S on O's site next to interstitial H in monoclinic HfO2 (space group P21/c) (charge 0, spin 1/2, on the O site with 3 Hf at a mean 2.08 Å, about C1 symmetry, nucleus: O with 4 Hf at 2.14 to 2.28 Å, 4.58 Å from the atom with the most spin) was studied in HSE06 hybrid DFT (remark: this charge is never the stable one), where its isotropic ¹⁷O hyperfine coupling a equals -12.7 MHz, its axial ¹⁷O hyperfine coupling b (A∥ = a + 2b) equals -2.20 MHz, its quadrupole coupling eQVzz/h of ¹⁷O equals -0.88 MHz, its field-gradient asymmetry η equals 0.44, its net spin on the atom (in its Voronoi cell) equals 0.020 electrons and its net s spin on the atom (in its PAW sphere) equals 0.001 electrons.
The S–vacancy complex (S_O–Vac_O) in alpha-quartz silica (charge -1, spin 1/2, about C1 symmetry, nucleus: O with 2 Si at 1.58 to 1.68 Å, 3.8 Å from the atom with the most spin) was studied in DD-PBE0 on HSE06 geometries (remark: a lower, rearranged state exists), where its isotropic ¹⁷O hyperfine coupling a equals -100 MHz, its axial ¹⁷O hyperfine coupling b (A∥ = a + 2b) equals -7.67 MHz, its quadrupole coupling eQVzz/h of ¹⁷O equals -5.30 MHz and its net spin on the atom (in its Voronoi cell) equals 0.067 electrons.
The La–N complex (La_Zr–N_O) in zirconium silicate (space group I41/amd) (charge +1, spin 1/2, about C1 symmetry, nucleus: O with 1 Si at 1.61 Å, 1 Zr at 2.17 Å and 1 La at 2.29 Å, 4.84 Å from the atom with the most spin) was studied in r2SCAN on HSE06 geometries (remark: a lower, rearranged state exists; in a test radical the isotropic part was over 25% off the all-electron value), where its isotropic ¹⁷O hyperfine coupling a equals -4.92 MHz and its axial ¹⁷O hyperfine coupling b (A∥ = a + 2b) equals -1.47 MHz.
Zn at the Mg position in rock salt magnesium oxide (charge +1, spin 1/2, about D2h symmetry, nucleus: O with 6 Mg at 2.09 to 2.12 Å, 3.01 Å from the atom with the most spin, mean of 4 alike) was studied in PBEsol on HSE06 geometries (remark: not a gapped ground state in this method), where its isotropic ¹⁷O hyperfine coupling a equals -0.52 MHz, its axial ¹⁷O hyperfine coupling b (A∥ = a + 2b) equals -2.16 MHz, its quadrupole coupling eQVzz/h of ¹⁷O equals -0.36 MHz and its net spin on the atom (in its Voronoi cell) equals 0.015 electrons.
Fe at the Y position in cubic yttrium oxide (space group Ia-3) (charge -2, spin 3/2, on the Y site with 6 O at a mean 2.28 Å, about C1 symmetry, nucleus: O with 1 Fe at 2.14 Å and 3 Y at 2.22 to 2.28 Å, 2.14 Å from the atom with the most spin) was studied in PBEsol on HSE06 geometries, where its isotropic ¹⁷O hyperfine coupling a equals -7.08 MHz, its axial ¹⁷O hyperfine coupling b (A∥ = a + 2b) equals 1.40 MHz, its quadrupole coupling eQVzz/h of ¹⁷O equals -2.01 MHz and its net spin on the atom (in its Voronoi cell) equals 0.043 electrons.
Al on Si's site next to Y on Hf's site in HfSiO4 (space group I41/amd) (charge -1, spin 1/2, about Cs symmetry, nucleus: O with 1 Si at 1.63 Å and 2 Hf at 2.11 to 2.29 Å, 2.73 Å from the atom with the most spin, mean of 2 alike) was studied in HSE06 hybrid DFT, where its isotropic ¹⁷O hyperfine coupling a equals -6.62 MHz, its axial ¹⁷O hyperfine coupling b (A∥ = a + 2b) equals -6.19 MHz, its quadrupole coupling eQVzz/h of ¹⁷O equals 2.99 MHz, its field-gradient asymmetry η equals 0.85, its net spin on the atom (in its Voronoi cell) equals 0.033 electrons and its net s spin on the atom (in its PAW sphere) equals 0.001 electrons.
Within r2SCAN on HSE06 geometries, the Al–Ga complex (Al_Zr–Ga_Hf) in HZO (space group Pc) (polar orthorhombic phase, Hf and Zr in alternate (001) planes, charge -1, spin 1/2, about C1 symmetry, nucleus: O with 1 Zr at 2.02 Å and 2 Hf at 2.02 to 2.11 Å, 2.82 Å from the atom with the most spin) (remark: this charge is never the stable one; in a test radical the isotropic part was over 25% off the all-electron value) is found to have an isotropic ¹⁷O hyperfine coupling a of -3.75 MHz and an axial ¹⁷O hyperfine coupling b (A∥ = a + 2b) of -3.38 MHz.
Within PBEsol on HSE06 geometries, Te at the O position in monoclinic zirconia (charge +1, spin 1/2, on the O site with 3 Zr at a mean 2.09 Å, about C1 symmetry, nucleus: O with 4 Zr at 2.18 to 2.30 Å and 1 O at 2.51 Å, 2.88 Å from the atom with the most spin) (remark: this charge is never the stable one) is found to have an isotropic ¹⁷O hyperfine coupling a of -23.9 MHz, an axial ¹⁷O hyperfine coupling b (A∥ = a + 2b) of -7.08 MHz and a net spin on the atom (in its Voronoi cell) of 0.056 electrons.
Within r2SCAN on HSE06 geometries, Mg on Ti's site next to a vacancy of O in rutile TiO2 (space group P42/mnm) (charge -1, spin 1/2, about C1 symmetry, nucleus: O with 3 Ti at 1.88 to 2.05 Å, 2.05 Å from the atom with the most spin, mean of 2 alike) (remark: in a test radical the isotropic part was over 25% off the all-electron value) is found to have an isotropic ¹⁷O hyperfine coupling a of 3.15 MHz and an axial ¹⁷O hyperfine coupling b (A∥ = a + 2b) of -1.63 MHz.
Within DD-PBE0 on HSE06 geometries, the La–Mg complex (La_Al–Mg_Al) in alpha-alumina (charge 0, spin 1/2, about C1 symmetry, nucleus: O with 4 Al at 1.86 to 1.99 Å, 2.74 Å from the atom with the most spin) is found to have an isotropic ¹⁷O hyperfine coupling a of -4.33 MHz, an axial ¹⁷O hyperfine coupling b (A∥ = a + 2b) of -3.67 MHz, a quadrupole coupling eQVzz/h of ¹⁷O of 2.36 MHz and a net spin on the atom (in its Voronoi cell) of 0.019 electrons.
Ru at the Ge position in rutile germanium dioxide (space group P42/mnm) (charge +1, spin 3/2, about D2h symmetry, nucleus: O with 3 Ge at 1.88 to 1.91 Å, 3.45 Å from the atom with the most spin, mean of 4 alike) was studied in HSE06 hybrid DFT, where its isotropic ¹⁷O hyperfine coupling a equals -2.49 MHz, its axial ¹⁷O hyperfine coupling b (A∥ = a + 2b) equals -0.62 MHz, its quadrupole coupling eQVzz/h of ¹⁷O equals 8.16 MHz, its field-gradient asymmetry η equals 0.14, its net spin on the atom (in its Voronoi cell) equals 0.012 electrons and its net s spin on the atom (in its PAW sphere) equals 0.001 electrons.
The In–Zn complex (In_Ga–Zn_Ga) in beta-gallium oxide (space group C2/m) (charge 0, spin 1/2, on the Ga site with 4 O at a mean 1.84 Å and the Ga site with 6 O at a mean 2.00 Å, about Cs symmetry, nucleus: O with 2 Ga at 1.80 to 1.88 Å and 1 Zn at 1.88 Å, 2.98 Å from the atom with the most spin, mean of 2 alike) was studied in HSE06 hybrid DFT, where its isotropic ¹⁷O hyperfine coupling a equals -2.59 MHz, its axial ¹⁷O hyperfine coupling b (A∥ = a + 2b) equals -3.68 MHz, its quadrupole coupling eQVzz/h of ¹⁷O equals 6.22 MHz, its field-gradient asymmetry η equals 0.42, its net spin on the atom (in its Voronoi cell) equals 0.019 electrons and its net p spin on the atom (in its PAW sphere) equals 0.017 electrons.
The Ge–O complex (Ge_C–O_C) in carbon (space group Fd-3m) (charge +1, spin 1/2, about Cs symmetry, nucleus: O with 2 C at 1.47 Å and 1 Ge at 1.77 Å, part of the defect, 2.09 Å from the atom with the most spin) was studied in r2SCAN on HSE06 geometries (remark: in a test radical the isotropic part was over 25% off the all-electron value), where its isotropic ¹⁷O hyperfine coupling a equals -210 MHz and its axial ¹⁷O hyperfine coupling b (A∥ = a + 2b) equals -11.4 MHz.
Os at the In position in cubic indium oxide (charge +3, spin 1, on the In site with 6 O at a mean 2.19 Å, about C2 symmetry, nucleus: O with 1 Os at 1.85 Å and 3 In at 2.38 to 2.44 Å, 1.85 Å from the atom with the most spin, mean of 2 alike) was studied in r2SCAN on HSE06 geometries (remark: in a test radical the isotropic part was over 25% off the all-electron value), where its isotropic ¹⁷O hyperfine coupling a equals -8.22 MHz and its axial ¹⁷O hyperfine coupling b (A∥ = a + 2b) equals -8.51 MHz.
Tc at the Ti position in tetragonal strontium titanate (charge 0, spin 3/2, about C1 symmetry, nucleus: O with 1 Ti at 1.96 Å, 1 Tc at 1.97 Å and 3 Sr at 2.73 to 2.78 Å, 1.97 Å from the atom with the most spin, mean of 2 alike) was studied in DD-PBE0 on HSE06 geometries (remark: some of the distortion may be the host's own), where its isotropic ¹⁷O hyperfine coupling a equals -0.09 MHz, its axial ¹⁷O hyperfine coupling b (A∥ = a + 2b) equals 2.73 MHz, its quadrupole coupling eQVzz/h of ¹⁷O equals -2.82 MHz and its net spin on the atom (in its Voronoi cell) equals 0.107 electrons.
Re at the Zn position in B4 zinc oxide (charge +2, spin 3/2, about Cs symmetry, nucleus: O with 1 Re at 1.98 Å and 3 Zn at 1.99 to 2.09 Å, 1.98 Å from the atom with the most spin, mean of 2 alike) was studied in DD-PBE0 on HSE06 geometries, where its isotropic ¹⁷O hyperfine coupling a equals -14.4 MHz, its axial ¹⁷O hyperfine coupling b (A∥ = a + 2b) equals 4.68 MHz, its quadrupole coupling eQVzz/h of ¹⁷O equals -3.20 MHz and its net spin on the atom (in its Voronoi cell) equals 0.146 electrons.
The Si–vacancy complex (Si_La–Vac_La) in hexagonal lanthanum oxide (charge -1, spin 1/2, about C1 symmetry, nucleus: O with 1 O at 2.40 Å and 4 La at 2.40 to 2.51 Å, 2.4 Å from the atom with the most spin) was studied in PBEsol on HSE06 geometries (remark: this charge is never the stable one), where its isotropic ¹⁷O hyperfine coupling a equals -31.7 MHz, its axial ¹⁷O hyperfine coupling b (A∥ = a + 2b) equals -46.5 MHz, its quadrupole coupling eQVzz/h of ¹⁷O equals -5.04 MHz and its net spin on the atom (in its Voronoi cell) equals 0.307 electrons.